P on C's site next to vanadium (V, which isn't a vacancy) on Si's site in 4H-SiC [P63mc] (4H polytype, charge +2, on the C site with 4 Si at 1.89 Å and the Si site with 4 C at 1.88 to 1.89 Å, atom: P with 3 Si at 2.18 Å and 1 V at 2.34 Å, part of the defect) was studied in r²SCAN ΔSCF (remark: such values missed their lab check, which had only other elements), where its P 2p BE shift referenced to the phosphorus-on-silicon defect with charge +1 equals -2.87 eV, its P 2p initial-state CLS vs. P_Si (q = +1) equals -2.57 eV and its final-state relaxation contribution to the P 2p BE shift (reference: P on the Si sublattice at charge +1) equals -0.30 eV. Within B2GP-PLYP-D3(BJ)//ωB97X-D3(BJ), the gas-phase dissociative ionization e⁻ + SbH(iPr)2 → Sb(iPr)2 + H⁺ + 2 e⁻ (remark: not checked against measurements) is found to have a thermodynamic threshold energy at 0 K of 16.32 eV. diffusion of Ru atoms along the Σ5 (310) symmetric tilt grain boundary ([001] tilt axis) in bcc Mo was studied in r2SCAN (remark: this method missed its lab check), where its energy penalty for substitutional occupancy by Ru relative to its most stable state there equals 0.00 eV and its energy of the Ru interstitial/interstitialcy relative to the lowest-energy Ru configuration there equals 1.58 eV. Within PBEsol on HSE06 geometries, Sc on Al's site next to a vacancy of N in wurtzite AlN [P63mc] (charge 0, spin 1/2, about Cs symmetry, nucleus: Al with 4 N at 1.86 to 1.90 Å, 3.26 Å from the atom with the most spin, mean of 2 alike) (remark: the isotropic part lacks core polarization) is found to have an isotropic hyperfine parameter a for ²⁷Al of 10.1 MHz and a ²⁷Al dipolar hyperfine coupling b (A∥ = a_iso + 2b) of 0.81 MHz. Within r²SCAN on HSE06 geometries, Se on Si's site next to Sn on Si's site in diamond cubic Si [Fd-3m] (charge +1, spin 1/2, about C3v symmetry, nucleus: Si with 4 Si at 2.35 to 2.36 Å, 3.87 Å from the atom with the most spin, mean of 3 alike) (remark: probably depends on the cell's size) is found to have a N↑ − N↓ in the atom's Voronoi cell of 0.008 electrons. Zn on Hf's site near the interface of amorphous HfO2 on amorphous In3GaZn2O8 (1.7 Å into the amorphous HfO2 from interface 2, at a site bonded to 6 O) was studied in HISS (remark: one site in one model; shallow levels aren't counted), where its thermodynamically stable charge state with EF at the valence band maximum of amorphous In3GaZn2O8 equals 2 e and its stable charge state with the Fermi level at the conduction band minimum of a-In3GaZn2O8 equals -2 e. Within r²SCAN+rVV10, the reaction Y-O + H2 → Y-H + H-O of one molecule with one Y-O bond in glassy Y2O3 (at one 2.49 Å bond picked as typical, with the attacked Y bonded to 5 O, and the leaving O to 4 Y at angles of 102°, 114° and 115° to the bond, in the product) (remark: a learned potential made the glass; other bonds change too; the molecule falls apart with no barrier) is found to have a Bader charge on the attacked Y atom of 2.15 e, a leaving O Bader charge of -1.40 e, a q_Bader(attacking H of the molecule) of -0.69 e and a net atomic charge of the transferred H from Bader analysis of 0.59 e. Within LDA, an antiparallel CdI2-type ZnCl2 bilayer along the AbC AcB → AbC BaC sliding path (sites lettered from the bottom, anions in capitals) (remark: not checked against measurements) is found to have an EDW (shear wall, FK model) of 0.383 eV/nm, an EDW (tensile wall, FK model) of 0.674 eV/nm and a Frenkel–Kontorova soliton width for a tensile wall of 6.21 nm. An O atom (neighbours Ga at 1.85 Å (which has 4 O), Zn at 1.97 Å (4 O), Zn at 2.10 Å (4 O), In at 2.24 Å (6 O); 3.59 Å from the defect) at an O vacancy (charge 0; the missing O was bonded to 2 In and 2 Zn; nearest metals In at 1.8 Å, In at 1.9 Å, Zn at 2.0 Å, Zn at 2.6 Å and Ga at 3.7 Å) in a-In–Ga–Zn–O with cation ratio In:Ga:Zn = 5:1:6 was studied in LAK on r²SCAN geometries (remark: such values missed their lab check; a learned potential made the glass), where its C_Q(¹⁷O) equals -2.26 MHz and its asymmetry parameter η of the electric field gradient tensor equals 0.38. Within binary-encounter-Bethe (BEB) theory on Hartree-Fock orbitals with an ωB97M-V threshold, gaseous MgCp(SiMe3) (name: (cyclopentadienyl)(trimethylsilyl)magnesium) (remark: not checked against measurements) is found to have an electron-impact total ionization cross section (TICS) at 10 eV of 1.10 Å², an electron-impact total ionization cross section (TICS) at 12 eV of 2.68 Å², an electron-impact total ionization cross section (TICS) at 15 eV of 5.28 Å², an electron-impact total ionization cross section (TICS) at 20 eV of 11.2 Å², an electron-impact total ionization cross section (TICS) at 30 eV of 19.2 Å² and an electron-impact total ionization cross section (TICS) at 50 eV of 25.3 Å². Within r²SCAN + transition-state theory with a kT/h prefactor, a regular O atom near the interface of SiO2 on Si0.5Ge0.5(001) strained to Si (0.5 Å into the amorphous SiO2 from interface 2, total charge +1, reaction: H in a bond of the channel → H on the interface's O) (remark: one path at one site in one model; more than one step, with one saddle converged; not checked against measurements) is found to have a log10 kf (kf in s⁻¹, ZPE-corrected) at 125 °C of -3.2, a log10 kf (kf in s⁻¹, ZPE-corrected) at 400 °C of 3.6, a zero-point-corrected log10 of the reverse reaction rate in s⁻¹ at 125 °C of 2.7 and a zero-point-corrected log10 of the reverse reaction rate in s⁻¹ at 400 °C of 7.1. an extra Ni atom in amorphous La2Hf2O7 (mean over cells' lowest sites) was studied in DD-PBE0 on r²SCAN geometries (remark: not checked against measurements; a learned potential made the glass), where its (3+/2+) charge transition level above the VBM equals 1.32 eV, its (2+/+) charge transition level above the VBM equals 3.02 eV and its (+/0) charge transition level above the VBM equals 4.04 eV. Within harmonic transition-state theory on rev-vdW-DF2, CH2CN(a) → CHCN(a) + H(a) on the Al-terminated (100) face of NiAl (remark: this method missed its lab check on barriers) is found to have a log10 k_fwd (s⁻¹) at 200 °C of -1.9, a log10 k_fwd (s⁻¹) at 300 °C of 0.9, a log10 k_fwd (s⁻¹) at 400 °C of 2.8 and a common logarithm of the rate constant of the back reaction in s⁻¹ per site, at 300 °C and unit coverages of 1.4. gaseous Zr(iPr)Cl3 (name: trichloro(isopropyl)zirconium) was studied in CCSD(T)//ωB97X-D3(BJ) (remark: not checked against measurements), where its vertical ionization potential equals 9.34 eV, its adiabatic ionisation potential (AIP) equals 8.58 eV, its EA_v equals 0.55 eV, its adiabatic EA equals 1.15 eV and its vertical detachment energy of the anion equals 1.71 eV. The removal of one surface atom as GeCl2(g) on Cl-saturated Ge(111) (one Cl bonded to each top Ge atom) after 4.8 Cl per nm² has been adsorbed (1.25 nm² cell) was studied in r²SCAN+rVV10 (remark: not checked against measurements; a rebuilt layer, which a real surface needn't reach; an upper bound), where its removal energy at the easiest site found, with any ligands taken from the surface equals 2.02 eV. Within LAK on r²SCAN geometries, an O vacancy holding one H (charge 0; as H on metal; the missing O was bonded to 1 In, 1 Ga and 1 Zn; nearest metals Ga at 1.7 Å, Zn at 2.2 Å, In at 2.6 Å, Zn at 3.1 Å and Zn at 3.5 Å) in InGaZnO4 in a low-density amorphous state at 5.53 g/cm³ (remark: not checked against measurements; a learned potential made the glass; this form is never the stable one in HSE06) is found to have an rms width of the whole ESR spectrum from In, Ga and H hyperfine coupling of 695.2 mT, a residual In, Ga and H hyperfine-induced ESR width without the dominant nucleus (SD of the full spectrum about its centre) of 17.2 mT and a PR_spin (fraction of cell, ≈170 atoms) of 0.026. Within r²SCAN on HSE06 geometries, C on O's site next to Zr on Hf's site in HfO2 [Pca21] (charge -1, spin 1/2, on the O site with 4 Hf at a mean 2.18 Å, about C1 symmetry, nucleus: O with 3 Hf at 2.08 to 2.12 Å, 4.26 Å from the atom with the most spin) (remark: this charge is never the stable one; the electron may be partly the host's own) is found to have an eQV_zz/h at the ¹⁷O nucleus of 1.73 MHz and a N↑ − N↓ in the atom's Voronoi cell of 0.018 electrons. Within DD-r²SCAN, a hydrogen interstitial defect in sphalerite (zinc(II) sulfide) (net spin 0 μB at charge +1 and 1 μB at charge 0) (remark: a lower electronic state was found; one charge is never the lowest (negative U); one vibration describes it poorly; such values missed their lab check) is found to have a Huang–Rhys factor on the q = +1 potential energy surface, starting from the q = 0 structure of 120, an effective phonon energy ħΩ in charge state +1, along the +1/0 configuration coordinate of 27 meV and an effective phonon energy ħΩ in charge state 0, along the +1/0 configuration coordinate of 27 meV. one Ti adatom on strained Pt(111) (εxx = εyy = +1.5%) was studied in PBEsol, where its d_min(adatom–Pt) at the lowest-energy adsorption site equals 2.33 Å, its adatom height at the lowest-energy site, relative to the outermost atom of the clean surface equals 1.53 Å, its Bader charge in the most favourable adsorption site equals 1.36 e, its abs(ms) of the adatom from Hirshfeld partitioning, lowest-energy adsorption site equals 0.00 Bohr magnetons and its ΔE_hcp-fcc equals -0.053 eV. Within r²SCAN+rVV10, SiHMe3 adsorbed on GaN(0001), with NH2 on three in four of the top Ga atoms and NH3 on the rest (coverage 0.95 per nm², intact) (remark: the slab has an unscreened polarization field) is found to have an energy cost of deforming the surface to its adsorbed geometry of 0.00 eV, a deformation energy of the adsorbate of 0.01 eV, an adsorbate-slab interaction energy, excluding deformation energies of -0.38 eV and a change in nonlocal dispersion energy on adsorption of -0.24 eV. Within r²SCAN+rVV10, Gd-substituted wurtzite GaN (33.3% cation-site substitution) ((0001) film at -2% biaxial strain, one quasi-random Ga32Gd16N48 cell, uniform polarization reversal through the layered hexagonal structure) (remark: 4f levels left out) is found to have a transition-state volume per cation of 27.70 Å^3, a transition-state c/a ratio of 1.723 and a calculated bandgap energy (at the transition state) of 1.4 eV. Within DD-PBE0 on HSE06 geometries, a complex of gallium-site aluminum and gallium-site magnesium in beta-gallia [C2/m] (charge +1, spin 1, on the Ga site with 6 O at a mean 2.00 Å and the Ga site with 6 O at a mean 2.00 Å, about C1 symmetry, nucleus: Al with 6 O at 1.88 to 2.00 Å, part of the defect, 4.9 Å from the atom with the most spin) (remark: the isotropic part lacks core polarization) is found to have an isotropic hyperfine parameter a for ²⁷Al of -7.90 MHz and a ²⁷Al dipolar hyperfine coupling b (A∥ = a_iso + 2b) of 0.59 MHz. Within harmonic transition-state theory on r²SCAN+rVV10//rev-vdW-DF2, the reaction Rh(EtCp)(chd)* → Rh(EtCp)* + chd* on Rh(211) precovered with 1.1 (EtCp) per nm² (1.78 nm² cell, chd: 1,3-cyclohexadiene) (remark: the same calculation in rev-vdW-DF2 missed its lab check on clean surfaces' barriers; an adsorbate's ring lies on the surface, and has nearly left its metal; DFT didn't follow the whole path; the slab's lower magnetic state isn't used; may be too fast, as any rise to the separated fragments isn't counted) is found to have a log10 k_fwd (s⁻¹) at 200 °C of 11.0, a log10 k_fwd (s⁻¹) at 300 °C of 11.5 and a log10 k_fwd (s⁻¹) at 400 °C of 11.8. Within rev-vdW-DF2//r²SCAN+rVV10, the removal of one surface atom as Ni(g) on otherwise bare NiSi(010) slab (Pnma, with b the smallest lattice parameter) carrying 7.1 S adatoms per nm² (1.13 nm² cell) (remark: not checked against measurements; a rebuilt layer, which a real surface needn't reach; an upper bound; the starting surface has a lower form) is found to have a removal energy at the easiest site found, with any ligands taken from the surface of 6.01 eV.